| formula | space group | system | method | remark | result |
|---|---|---|---|---|---|
| Si vacancy near the interface of nitridated SiO<sub>2</sub> with the polar faces of 4H-SiC | - | 6.4 Å into the 4H-SiC from interface 2, the C face, (000-1), of 4H-SiC against nitrided SiO2, at a site bonded to 4 C | HISS | one site in one model; the defect moves or rebonds away from this site; the same calculation in HSE06 missed its lab check | trap energy E<sub>T</sub> − E<sub>V</sub> for the +2/+1 transition, with E<sub>V</sub> of 4H-SiC 1.52 eV; trap energy E<sub>T</sub> − E<sub>V</sub> for the +1/0 transition, with E<sub>V</sub> of 4H-SiC 2.30 eV; trap energy E<sub>T</sub> − E<sub>V</sub> for the 0/-1 transition, with E<sub>V</sub> of 4H-SiC 1.95 eV |
| 2H-WS<sub>2</sub> (space group P63/mmc) with Hf replacing 4.17% of the W atoms (7.7×10²⁰ cm⁻³) | - | bulk layered crystal, periodic array of neutral dopants, at the undoped r2SCAN+rVV10 lattice, no spin-orbit coupling | r2SCAN on r2SCAN+rVV10 geometries | not checked against measurements; its carriers just fill a band of the ordered array, and might be free in a random alloy | calculated Δ(E<sub>C</sub> − E<sub>V</sub>) on doping for the host-like band edges -0.088 eV |
| hexagonal La2O3 | P-3m1 | Si on La's site next to Si on La's site, charge 0, C1 but nearly Cs symmetry, local vibrational mode: the 5th highest of 6, mainly a stretch of O-Si | r²SCAN | - | normalized kinetic energy distribution (KED) weight in the mode for a neighboring O atom 1.72 Å away from the defect's Si 0.58; fraction of the mode's kinetic energy on the defect Si atom that is farther from its nearest O 0.35; angle of the vibration direction to the c-axis for the defect's silicon atom with the greater distance to its nearest oxygen neighbor 54 degrees |
| aqueous cleavage of the Si-O bond of Si(OH)-O at a corner of the cube Si8O12, whose other corners bear H (a cluster model of SiO2) by HF | - | 3 further explicit waters, etchant at 1 mol/L, associative path | LC-ωPBE-D3(BJ)/SMD//B3LYP-D4 | this method missed its lab check; the change with temperature is unreliable | base-10 logarithm of the per-bond Eyring rate in s⁻¹ at 80 °C and an etchant concentration of 1 mol L⁻¹ 2.0 |
| hydroxylated m-HfO<sub>2</sub>(-111) with 2.3 terminal OH, 2.3 bridging OH and 2.3 H<sub>2</sub>O per nm² | - | surface Hf atom (bonded to 6 O, and to N of the adsorbate; 1.8 Å below the adsorbate-free surface's top heavy atom) beside the adsorbed product of the step O-H* + Ta(NMe2)5 → O-Ta(NMe2)4* + HNMe2, coverage 0.76 per nm² | HSE06 ΔSCF on r2SCAN+rVV10 geometries | its lab check passed, but had no case like this; the product may have lower forms; less sure for a transition metal in a compound | Hf 4f7/2 core-level shift with respect to the substrate line 0.21 eV |
| hydroxylated β-Ga2O3(010), with 5.8 terminal OH and 5.8 bridging OH per nm² | - | reaction O-H* + In(acac)3 → O-In(acac)2* + Hacac (first ligand exchange), 1.37 nm² cell | r2SCAN+rVV10 | - | zero-point vibrational contribution to the energy of reaction, from isolated reactants to isolated products -0.01 eV |
| α-quartz SiO<sub>2</sub> | - | Hf-F pair (Hf<sub>Si</sub>–F<sub>i</sub>), net spin 0 μB at charge +1 and 1 μB at charge 0, in a metastable form at charge 0 | HSE | it has rearranged away from the named sites; the same atoms are lower as another defect | E(0/+) - E<sub>VBM</sub> 0.87 eV; E<sub>CBM</sub> - E(0/+) 6.95 eV |
| x = 1.5 composition of a-SiOₓ modeled by Si<sub>44</sub>O<sub>66</sub> | - | one triplet O2 molecule, at one cell's lowest site, centred 3.03 Å from the nearest atom of the undisturbed glass, closest contact O to O 3.10 Å, at rest | r2SCAN+rVV10 | the glass is a bond-switching model; the search can miss sites where the gas takes an electron or reacts | harmonic wavenumber ν̃ of the highest-frequency guest mode in a rigid glass matrix 1640 cm-1; 2nd highest harmonic normal-mode frequency of the gas species with the glass network fixed 100 cm-1; 3rd highest harmonic frequency from the guest-only partial Hessian 80 cm-1; rigid-host harmonic frequency ω of guest mode 4 (in descending order of frequency) 70 cm-1; rigid-host harmonic frequency ω of guest mode 5 (in descending order of frequency) 60 cm-1 |
| a 4-atom Ta cluster on monolayer MoTe2 | - | unreacted with the surface | HSE06+D3(BJ)//r2SCAN+rVV10 | the same calculation in r2SCAN+rVV10 missed its lab check; the flat form isn't level | relative energy of the upright or heaped isomer with respect to the flat-lying isomer -1.32 eV |
| V_In close to the interface of HfO<sub>2</sub> and In-terminated InAs(001) | - | 3.5 Å into the InAs from interface 2, the lower cation-terminated (001) face of InAs against HfO2, at a site bonded to 4 As | r²SCAN | one site in one model; one charge is only metastable; the defect moves or rebonds away from this site; not converged with the cell's size; the same calculation in HSE06 missed its lab check | E<sub>t</sub> − E<sub>v</sub> (+1/-1), InAs 0.38 eV |
| T-phase (P42/nmc) Hf<sub>0.5</sub>Zr<sub>0.5</sub>O<sub>2</sub> (101) film with 6 layers of metal ions and vacuum on both sides | - | indexed on a 3.6 × 3.6 × 5.2 Å cell, Hf and Zr in alternate planes, bare, doped with 2 Dy for Hf and 1 O vacancy per 45 Å² cell, dopants in the outermost cation layer | LDA on r2SCAN+rVV10 geometries | the same calculation in r2SCAN+rVV10 missed its lab check; the doped film is only metastable; the doped film is only metastable with the dopants in the middle; includes a rearrangement of a face with the dopants in the middle | segregation energy per Dy atom from the film center, negative if favored -0.550 eV per Dy |
| amorphous indium-gallium oxide (2:1 In:Ga) | - | O atom (neighbours In at 2.17 Å (which has 5 O), In at 2.18 Å (6 O), In at 2.18 Å (5 O), In at 2.29 Å (6 O)), defect-free, quenched sample 7 | HSE06 ΔSCF on r2SCAN geometries | not checked against measurements; a learned potential made the glass | O 1s chemical shift in binding energy, referenced to the average of all O sites in the defect-free film 0.26 eV |
| clean Ge(001)-(2×1) | - | reaction Si3H8(g) → SiH(SiH3)2* + H* (dissociative adsorption; SiH(SiH3)2 goes to the Sn atom and H to the Ge atom) at the two atoms of one dimer (bare Ge and bare Sn), 2.56 nm² cell | r2SCAN+rVV10 | this method missed its lab check on barriers; a lower path may exist; the saddle covers only part of the step | energy barrier measured from the adsorbed state 0.51 eV; apparent barrier referenced to separated reactants -0.20 eV |
| amorphous mixed oxide of indium, gallium and zinc in the atomic proportions 10:1:1 | - | O atom (bonded to 3 In at 2.02 to 2.05 Å), defect-free, quenched sample 7 | LAK on r2SCAN geometries | such values missed their lab check; a learned potential made the glass | ¹⁷O NMR quadrupolar coupling parameter C_Q 3.21 MHz |
| diffusion of the pair of substitutional Nb and a vacancy on Ni sites in bulk CsCl-type NiAl | - | - | GGA-PBEsol | not checked against measurements | migration barrier E<sub>m</sub> 2.62 eV |
| surface reaction Rh(acac)3(ads) → Rh(acac)2(ads) + acac(ads) on Rh(111) at an initial B coverage of 23.5 nm⁻² | - | 1.57 nm² cell, acac: acetylacetonate | RPBE//rev-vdW-DF2 | the layer has a lower arrangement that the search missed; the surface itself rearranges; the search may have missed a lower arrangement of the layer; DFT didn't follow the whole path | energy of the activated complex relative to the reactant in the gas phase 1.78 eV |
| perovskite CaTiO3 with 1 Mg for Ti and 1 W for Ti in 8 formula units | - | lowest arrangement found, stress-free, space group P1, pseudocubic axes a ≤ b ≤ c | GGA-PBEsol | not checked against measurements | lattice parameter a 3.810 Å; unit cell parameter b 3.824 Å; cell parameter along the c axis 3.830 Å; formula-unit volume 55.80 Å^3; average cation–anion–cation bond angle between linked octahedra 152.8 degrees; max. cell-angle deviation from 90° 1.3 degrees |
| monolayer WS<sub>2</sub> | - | one impact of a neutral 25 eV H atom, incident along the normal, aimed at a point 0.1 Å from the highest W atom, on a line that passes 1.77 Å from S at the top and 1.80 Å from S at the top, slab at 0 K, at the moment of the greatest force on the projectile | r2SCAN+rVV10 on r2SCAN geometries | not checked against measurements; one trajectory, not a mean | potential energy referenced to the undisturbed surface and a distant projectile 24.41 eV |
| ordered Hf<sub>0.5</sub>Zr<sub>0.5</sub>O<sub>2</sub> | No. 7 | F-F pair (F<sub>O</sub>–F<sub>O</sub>), polar orthorhombic phase, Hf and Zr in alternate (001) planes, charge -1, spin 1/2, on the O site with 1 Hf and 2 Zr at a mean 2.11 Å and the O site with 1 Hf and 2 Zr at a mean 2.11 Å, about C1 symmetry, nucleus: Hf with 7 O at 2.04 to 2.26 Å, 5.79 Å from the atom with the most spin | HSE | hardly checked against measurements for such a metal; this charge is never the stable one; the isotropic part lacks core polarization | ¹⁷⁷Hf Fermi contact hyperfine interaction 17.9 MHz; ¹⁷⁷Hf anisotropic hyperfine parameter b (A∥ = a + 2b) 0.48 MHz |
| α-In<sub>2</sub>Se<sub>3</sub>-type monolayer of AlGaSe<sub>2</sub>Te with Se-Al-Te-Ga-Se stacking from the bottom | - | the polar form is the one with its fourfold metal below, in the reversed form with its fourfold metal above, on the polar form's lattice | HSE06 on r2SCAN+rVV10 geometries | not checked against measurements; the polar form is unstable | E<sub>VBM</sub>(Γ) − E<sub>vac</sub> (top side) -4.547 eV; Γ-point CB edge position vs. top vacuum level -3.826 eV |
| Si-O scission by HF<sub>2</sub>⁻(aq) in SiF<sub>3</sub>-OSn(OH)<sub>3</sub> (Sn silicate cluster) | - | 3 further explicit waters, etchant at 1 mol/L, associative path | PBE0-D3(BJ)/SMD//B3LYP-D4 | this method missed its lab check; the change with temperature is unreliable; another path, with a much lower barrier, may be taken instead; the metal has fewer neighbors than in many solids, so may react far more easily than its film; the metal may hold too few waters; forms with a further bridge, which can be much lower, were left out | base-10 logarithm of the per-bond Eyring rate in s⁻¹ at 80 °C and an etchant concentration of 1 mol L⁻¹ 9.1 |
| amorphous In-Ga-Zn oxide (In:Ga:Zn = 1:4:1) | - | O atom (bonded to 3 Ga; 3.31 Å from the defect) at an O vacancy holding one H (charge -1; as H on metal; the missing O was bonded to 2 Ga and 1 Zn; nearest metals Ga at 1.3 Å, Ga at 1.7 Å, Zn at 2.1 Å, Ga at 3.0 Å and Ga at 3.5 Å) | r²SCAN | not checked against measurements; a learned potential made the glass; metals trap two of the electrons, and in HSE06 such forms are almost never as stable as charge +1; without the cell's charged background, about 0.2 eV higher per unit of positive charge; with the core hole its sign may differ | O 1s BE shift (initial state only) vs. mean O BE of the defect-free film -0.36 eV; O 1s binding energy shift in the initial-state approximation, relative to the same atom without the defect -0.25 eV |
| amorphous indium-zinc oxide (2:1 In:Zn) | - | O atom (neighbours In at 2.12 Å (which has 6 O), In at 2.12 Å (3 O), In at 2.13 Å (5 O), In at 2.42 Å (6 O); 2.65 Å from the defect) at an O vacancy holding two H (charge 0; as two H on metals; the missing O was bonded to 4 In; nearest metals In at 1.7 Å, In at 2.4 Å, In at 2.4 Å, In at 2.8 Å and Zn at 3.7 Å) | r2SCAN ΔSCF | not checked against measurements; a learned potential made the glass; includes a lasting rearrangement of the glass | O 1s chemical shift in binding energy, referenced to the average of all O sites in the defect-free film 0.14 eV |
| HfSiO4 | I41/amd | P on Si's site next to Ti on Hf's site, in its lowest form at each charge | HSE | the supercell may bias an open shell's anisotropy; not checked against measurements | lowest principal elastic dipole moment at charge -1 and E<sub>F</sub> = E<sub>v</sub> (positive sign: defect expands the lattice) 3.2 eV; middle of the three eigenvalues of the elastic dipole P, charge state q = -1, Fermi level pinned at the VBM, P > 0 for expansion 4.3 eV; P<sub>max</sub>(q = -1, E<sub>F</sub> = E<sub>VBM</sub>), largest eigenvalue of the elastic dipole tensor (positive = expansion) 6.4 eV |
| 3C-SiC | - | Ag-on-Si substitution (Ag<sub>Si</sub>), 3C polytype, charge -2, spin 1/2, about C3v symmetry, nucleus: Ag with 4 C at 2.15 to 2.16 Å, part of the defect, 2.16 Å from the atom with the most spin | r2SCAN on HSE06 geometries | - | atomic spin population (Voronoi partitioning) 0.179 electrons |
| the aqueous cleavage of the Ge-Si bond of Ge(SiH3)(OH)2-SiH3 (a cluster model of SiGe) by HF | - | 1 further explicit water, etchant at 1 mol/L, direct path with no adduct | ωB97M-V/C-PCM//B3LYP-D4 | this method missed its lab check; the change with temperature is unreliable; ωB97M-V's barriers for Ge and SiGe are far above those from measured etch rates | base-10 logarithm of the per-bond Eyring rate in s⁻¹ at 80 °C and an etchant concentration of 1 mol L⁻¹ -17.0 |
| one Nb atom filling a monovacancy 4.2 Å beneath the Ru(0001) surface | - | - | BEEF-vdW on rescaled rev-vdW-DF2 geometries | the same calculation in rev-vdW-DF2 missed its lab check on pure metals | ΔE<sub>sub</sub> (Nb from Nb(s), Ru to Ru(s)) -0.53 eV |
| V_O with added F near the a-ZrO<sub>2</sub>/a-SiO<sub>2</sub> interface | - | 0.3 Å into the amorphous ZrO2 from interface 1 | r²SCAN | one site in one model; not checked against measurements | F binding energy relative to interstitial F 4.9 Å into a-SiO<sub>2</sub>, positive if bound, E<sub>F</sub> at the CBM of a-ZrO<sub>2</sub> 0.62 eV |
| Ge | No. 227 | In substituting for Ge at the Lomer dislocation, Burgers vector 1/2⟨110⟩, line along ⟨110⟩, glide plane (001), core structure: 5/7 ring, one defect per 16.1 Å of line | HSE06 on r2SCAN geometries | the same calculation in r2SCAN missed its lab check in Si; an electronic state is unsure; the crystal between the cell's cores is strongly sheared | binding energy to the dislocation (positive = attractive) at a Fermi level 0.05 eV above the VBM 1.20 eV; binding energy to the dislocation (positive = attractive) at a Fermi level 0.14 eV above the VBM 1.20 eV |
| AlN | - | C-Y pair (C<sub>N</sub>–Y<sub>Al</sub>), charge 0, spin 1/2, about C3v symmetry, nucleus: Y with 4 N at 2.16 to 2.98 Å and 1 C at 2.22 Å, part of the defect, 2.22 Å from the atom with the most spin | PBEsol on HSE06 geometries | - | atomic spin population (Voronoi partitioning) 0.102 electrons |
| dissociation step Mo(HBr)(NH)Br(ad) → Mo(NH)Br(ad) + HBr(ad) on β-Mo<sub>2</sub>N(001) with mixed Mo/N termination | - | - | optB88-vdW//rev-vdW-DF2 | this method puts whole depositions too far uphill; the program warned about an electronic state | reaction energy at infinite separation of the adsorbed species -0.21 eV |
| polar orthorhombic (Pca21) HfO<sub>2</sub> with La on 6.25% of the cation sites and Nb on 6.25% of the cation sites | - | (001) film at 0% biaxial strain, one quasi-random Hf28La2Nb2O64 cell, lowest unconstrained path found for polarization reversal in 32 formula units | HSE06 on r2SCAN+rVV10 geometries | not checked against measurements | polarisation switching barrier 44.4 meV per formula unit |